DFT results

Task: estimate the r²SCAN+rVV10 result for an unsupported 4-cation-layer (001) slab cleaved from ferroelectric o-HfO2 (Pca21) (polar axis along c, 2 H2O adsorbed on each surface and 1 H⁺ transferred from the positive to the negative surface per 26 Å² cell) (remark: not checked against measurements).
Answer: separation of cation layers 1 and 2 (layer 1 at the face with positive polarization charge) 2.514 Å, separation of cation layers 2 and 3 (layer 1 at the face with positive polarization charge) 2.513 Å and separation of cation layers 3 and 4 (layer 1 at the face with positive polarization charge) 2.505 Å